Calculations on a-Ta2O5-Nb2O5-HfO2 (24.6 mol% Nb2O5 and 24.6 mol% HfO2, balance Ta2O5) with r2SCAN+rVV10 (remark: a learned potential made the glass) yield a dielectric constant (electronic part) of 4.34 and a relative permittivity ε_r (static) of 20.1.
With r2SCAN+rVV10, we obtain for a-Al2O3-HfO2-La2O3-TiO2 (27.9 mol% HfO2, 17.1 mol% TiO2 and 12.4 mol% La2O3, balance Al2O3) (remark: a learned potential made the glass) a dielectric constant (electronic part) of 3.63 and a relative permittivity ε_r (static) of 15.1.
Calculations on a-HfO2-SrO-La2O3 (36.8 mol% SrO and 8.1 mol% La2O3, balance HfO2) with r2SCAN+rVV10 (remark: a learned potential made the glass) yield a dielectric constant (electronic part) of 3.78 and a relative permittivity ε_r (static) of 18.5.
Calculations on amorphous Al64Si36 oxide with r2SCAN+rVV10 (remark: a learned potential made the glass) yield a dielectric constant (electronic part) of 2.59 and a relative permittivity ε_r (static) of 6.73.
With r2SCAN+rVV10, we obtain for a-SrO-ZrO2 (50 mol% ZrO2, balance SrO) (remark: a learned potential made the glass) a dielectric constant (electronic part) of 3.77 and a relative permittivity ε_r (static) of 16.4.
Calculations on a-Si0.5Te0.5O2 with r2SCAN+rVV10 (remark: a learned potential made the glass) yield a dielectric constant (electronic part) of 3.33 and a relative permittivity ε_r (static) of 11.8.
Calculations on a-Si0.84Al0.1Mg0.06O1.89 with r2SCAN+rVV10 (remark: a learned potential made the glass) yield a dielectric constant (electronic part) of 2.20 and a relative permittivity ε_r (static) of 4.31.
Calculations on a-Al2O3-P2O5-B2O3 (24 mol% P2O5 and 11 mol% B2O3, balance Al2O3) with r2SCAN+rVV10 (remark: a learned potential made the glass) yield a dielectric constant (electronic part) of 2.51 and a relative permittivity ε_r (static) of 6.16.
Calculations on a-In2O3-Ga2O3-SnO2-ZnO (29.9 mol% In2O3, 19.4 mol% Ga2O3 and 16.4 mol% ZnO, balance SnO2) with r2SCAN+rVV10 (remark: a learned potential made the glass) yield a dielectric constant (electronic part) of 4.22 and a relative permittivity ε_r (static) of 15.9.
Calculations on amorphous Hf59Zr41 oxynitride with 27% N with r2SCAN+rVV10 (remark: a learned potential made the glass) yield a dielectric constant (electronic part) of 5.47 and a relative permittivity ε_r (static) of 24.8.
Calculations on amorphous In59Zn41 oxide with r2SCAN+rVV10 (remark: a learned potential made the glass) yield a dielectric constant (electronic part) of 4.54 and a relative permittivity ε_r (static) of 15.7.
Calculations on a-Ge22In14S58Se6 with r2SCAN+rVV10 (remark: a learned potential made the glass) yield a dielectric constant (electronic part) of 5.57 and a relative permittivity ε_r (static) of 11.5.
Calculations on a-Ta2O5-GeO2 (43.9 mol% Ta2O5, balance GeO2) with r2SCAN+rVV10 (remark: a learned potential made the glass) yield a dielectric constant (electronic part) of 3.64 and a relative permittivity ε_r (static) of 13.1.
With r2SCAN+rVV10, we obtain for amorphous Ge34As26Se40 (remark: a learned potential made the glass) a dielectric constant (electronic part) of 11.4 and a relative permittivity ε_r (static) of 17.8.
Calculations on a-Hf0.76La0.14Al0.1O1.88 with r2SCAN+rVV10 (remark: a learned potential made the glass) yield a dielectric constant (electronic part) of 4.22 and a relative permittivity ε_r (static) of 19.9.
Calculations on amorphous As33Se67 with r2SCAN+rVV10 (remark: a learned potential made the glass) yield a dielectric constant (electronic part) of 8.04 and a relative permittivity ε_r (static) of 10.5.